DFT results

Formula & Space group & Method & Highest principal refractive index n_max (λ → ∞) & Single-oscillator energy E0 [eV] \\
\hline
LuBeScHfO₆ & No. 4 & r2SCAN with the gap of HSE06, with independent particles & 1.98 & 10.5 \\